First-principles data

formula  space group  functional  mean on site force constant (Ta) [N/m]  mean on site force constant (V) [N/m]  mean on site force constant (O) [N/m]
TaVO5  P4/n, no. 85  DFT-r2SCAN  480  764  250